Simulation summary

* Si(100)-(2×1) slab with one NH₂ at the same end of every dimer in a row and one H at the opposite end, surface N atom (bonded to 2 H, and to C of the adsorbate; 0.8 Å above the adsorbate-free surface's top heavy atom; one of 2 alike) beside reacted hexafluorobutadiene (turned into C4H4F6N2 (with H4N2 from the slab, on Si)), coverage 0.85 per nm²: HSE06 ΔSCF on r2SCAN+rVV10 geometries (remark: its lab check passed, but had no case like this; other products may be lower) N 1s core ionization energy (relative to the vacuum level of the surface with no adsorbate, calibrated using one experimental peak) 404.21 eV
* clean (100)-oriented TiN surface, surface N atom (bonded to 5 Ti, and to Ti of the adsorbate; level with the adsorbate-free surface's top heavy atom) beside the adsorbed product of the step TiCl3* → TiCl2* + Cl* (earlier: TiCl4 dissociates at its bond to Cl), coverage 0.86 per nm²: PBEsol ΔSCF on r2SCAN+rVV10 geometries (remark: its lab check passed, but had no case like this; the product may have lower forms) N 1s BE (vs. EF, one-point calibration to experiment) 397.60 eV, binding energy offset of the nitrogen 1s photoemission peak from the substrate's own peak 0.17 eV
* (0001) face of beta-Si₃N₄ bearing 6.0 NH₂ and 6.0 NH species per square nanometre, N atom (in C8H21N3Ta; bonded to 2 H and Ta) of the adsorbed product of the step N-Ta(NtBu)(NEt2)2* + NH3 → N-Ta(NtBu)(NH2)(NEt2)* + HNEt2 (earlier: Ta(NtBu)(NEt2)3 binds at N-H and loses NEt2 as HNEt2), coverage 0.67 per nm²: r2SCAN ΔSCF on r2SCAN+rVV10 geometries (remark: its lab check passed, but had no case like this; the product may have lower forms) N 1s core ionization energy (relative to the vacuum level of the surface with no adsorbate, calibrated using one experimental peak) 402.52 eV, binding energy offset of the nitrogen 1s photoemission peak from the substrate's own peak 2.10 eV, initial-state contribution to the N 1s core-level shift relative to the substrate peak 1.35 eV, screening component of the substrate-referenced nitrogen 1s binding-energy shift 0.75 eV
* bare (110)-oriented tungsten surface, N atom (bonded to 2 C and Hf, and to W of the surface; one of 3 alike) of intact adsorbed Hf(NEtMe)4, coverage 0.67 per nm²: RPBE ΔSCF on r2SCAN+rVV10 geometries (remark: its lab check passed, but had no case like this) N 1s BE (vs. EF, one-point calibration to experiment) 398.66 eV